Calculated properties

P2TeSe2 (C2/m), (001) slab; r2SCAN+rVV10; surface energy σ: 0.2 J m-2
Mg2Si (Fm-3m); an optimally tuned hybrid (PBE-based); calculated optimally tuned hybrid-functional separation between the lowest direct gap and the fundamental gap: 1.86 eV; tuned percentage of short-range HF exchange: 15.8 %; Wannier spread Ω of the orbital used for tuning: 4.77 Å²
RbAs (P212121); r2SCAN meta-GGA; net spin moment: 0.0 μB/atom
Pt5ZnAl2 (Cmmm), (221) slab; r2SCAN meta-GGA; workfunction: 5.1 eV
Co9Si4B2 (I-42m); r2SCAN+DMFT at 600 K with a fixed double counting; relative change in ρ at one-tenth of the assumed scattering rate: 64 %
Y2Ge (Pnma); r2SCAN+rVV10; density: 5.40 g/cc; energy relative to the most stable decomposition products: 61 meV/atom; cohesion energy: 5.03 eV per atom; density of states at the Fermi level: 0.36 per eV per atom
MnGe2Te4 (R-3m); r2SCAN, with independent particles; extinction coefficient k of the film at 365 nm: 2.49; n (film, λ = 365 nm): 3.05
Pr3Mo2N6 (I4/mmm), (101) surface; r2SCAN meta-GGA; workfunction: 3.2 eV